| Formula | Space group | Functional | Result |
|---|---|---|---|
| I12K8PbSn | #10 | PBEsol | mean Pb–neighbor distance (6 nearest neighbors) 3.211 angstrom; mean Sn–neighbor distance (6 nearest neighbors) 3.172 angstrom |
| CdPb3Se5Zn | #8 | PBE | mean Pb–neighbor distance (6 nearest neighbors) 3.113 angstrom |
| Mg3Pb2Se6Sn | #12 | PBE | mean Pb–neighbor distance (6 nearest neighbors) 3.078 angstrom; mean Sn–neighbor distance (6 nearest neighbors) 3.047 angstrom |